A-type Y<sub>2</sub>O<sub>3</sub> (P-3m1), (0001)-plane biaxial strain: +0.8%; PET-MAD-S 1.6 (machine-learned potential); E<sub>strain</sub> 1.601 meV atom⁻¹; mean biaxial stress (tension positive) 2.315 GPa
Zr<sub>3</sub>S<sub>2</sub>Se<sub>4</sub> (R3), ε_[0001] = +1%, uniaxial; rVV10 (remark: without LO-TO splitting); highest-frequency Γ mode without LO–TO splitting 289 cm⁻¹
PdAuIn<sub>4</sub> (P4/mmm); mBEEF; average DOS within approximately ±0.2 eV of the Fermi level 0.326 states/eV per atom
Mo<sub>2</sub>NiAl<sub>3</sub> (R-3m); PET-OMat-S (machine-learned potential); formation energy from the elements -0.33 eV/atom
SrNi<sub>2</sub>Si<sub>2</sub>N (I4/mmm), ε_[100] = +1%, uniaxial; LDA; average DOS within approximately ±0.2 eV of the Fermi level 0.334 states/eV per atom; E<sub>strain</sub> 0.523 meV atom⁻¹; longitudinal stress in uniaxial tension (+) or compression (−) 1.212 GPa
Y<sub>3</sub>Fe<sub>2</sub>Hg (P4/mmm); HSE06 (remark: not the ground state; doubtful); frequency of the lowest Γ-point optical mode (negative values denote imaginary frequencies) 61.16 cm⁻¹
Au<sub>2</sub>CdI<sub>4</sub> (I-42m), in the unit cell of Ag<sub>2</sub>CdI<sub>4</sub>; B3LYP+SOC; calculated band gap 1.82 eV
LiInTe<sub>2</sub> (P3m1); WC; calculated smallest direct gap 0.906 eV; vs experiment: LiInTe2 (chalcopyrite, I-42d): band gap 1.46 eV